{"compound": "Bi2LuNaO6", "space_group": "R3, #146", "method": "PBEsol", "hole conductivity effective mass (directional harmonic mean) [m_e]": 1.602, "Hill-averaged shear modulus GH [GPa]": 44.82, "Young's modulus (Voigt–Reuss–Hill average) [GPa]": 117.3, "single-crystal elastic constant C11 [GPa]": 186.1, "single-crystal elastic constant C12 [GPa]": 92.57}
{"compound": "YAsS2", "space_group": "Cm, #8", "method": "mTASK", "hole conductivity effective mass (directional harmonic mean) [m_e]": 1.472}
{"compound": "OsBeGe", "space_group": "I4mm, #107", "method": "TM", "remark": "doubtful", "hole conductivity effective mass (directional harmonic mean) [m_e]": 0.273}
{"compound": "RbTlTe", "space_group": "R3m", "method": "revTPSS", "hole conductivity effective mass (directional harmonic mean) [m_e]": 0.738}
{"compound": "Bi2YNaO6", "space_group": "R3, #146", "method": "r²SCAN", "hole conductivity effective mass (directional harmonic mean) [m_e]": 1.421}
{"compound": "aluminum niobate", "space_group": "P2/c, #13", "method": "r²SCAN", "remark": "doubtful", "hole conductivity effective mass (directional harmonic mean) [m_e]": 2.026}
{"compound": "SrBiS2Cl", "space_group": "C2/m", "method": "r²SCAN", "hole conductivity effective mass (directional harmonic mean) [m_e]": 2.853}
{"compound": "HfCaN2", "space_group": "P4/nmm, #129", "method": "r²SCAN", "hole conductivity effective mass (directional harmonic mean) [m_e]": 0.636}